Task: estimate the DFT-PBEsol result for AgAlTeSe [I2_12_12_1].
Answer: energy of mixing from AgAlTe2 and AgAlSe2 in the I-42d structure 14.73 meV/atom and hole mass (harmonic mean over directions) 0.306 m_e

Q: What does DD-r2SCANH give for As_S in GaSF [Pnnm] (1 out of 8)?
A: The computed widest gap near the Fermi level is 2.963 eV, the computed gap between filled and empty levels is 2.963 eV, the net spin moment of the cell is 1 μB and the largest spin moment on one atom is 0.426 μB.

Q: What does DFT-PBEsol give for Si_Ga in a sheet of InGaSSe (1 out of 9) (remark: doubtful)?
A: The net spin moment of the cell is 0.500 μB and the largest spin moment on one atom is 0.032 μB.

Task: estimate the DFT-r2SCAN result for the (10-11) surface of BaGa3 [P6_3/mmc] (d_slab = 7.3 Å).
Answer: density of states within about 0.2 eV of the Fermi level 0.502 states/eV per atom

Q: What does BEEF-vdW give for Ta4TiVO12 [Cm]?
A: The net moment is 0.24 μB per atom.

Q: What does DFT-r2SCAN give for O_N in H4MnAs3NS6 [R3] (1 out of 4)?
A: The net spin moment of the cell is 19 μB and the largest spin moment on one atom is 4.407 μB.

Task: estimate the DFT-r2SCAN result for the (11-20) surface of Sc2SbS [R3m] (d_slab = 7.4 Å).
Answer: work function 3.89 eV

Task: estimate the HSE12s result for Li2MgRuO4 [P2/m].
Answer: computed gap between filled and empty levels 2.487 eV and largest spin moment on one atom 1.369 μB

Q: What does PET-OMat-S (machine-learned potential) give for neutral N_i in BaSr4Ca4 [I4/mmm] (27-atom simulation cell, with respect to the elemental phases)?
A: The defect formation energy is -1.83 eV.

Task: estimate the DFT-PBEsol result for the (1 0 0) surface of Mn2Ni4Zn3 [C2/m] (d_slab = 11.2 Å).
Answer: net moment 0.90 μB per atom

Q: What does SevenNet-0+D3(BJ) (machine-learned potential) give for neutral Al_In in InAl2BN4 [P-42m] (32-atom simulation cell, with respect to the elemental phases)?
A: The defect formation energy is -3.86 eV.

Q: What does DFT-PBEsol give for the (0001) surface of Co4Ni3 [P63/m] (9.9 Å film)?
A: The work function is 5.17 eV.